First-principles data

According to DFT-r2SCAN, H_{i} in BaGdPt2 [Pmn2_1] has a volume that one added H atom takes up of 4.6 Å³ and a change of the cell's net moment with one H atom added of -14.66 μB.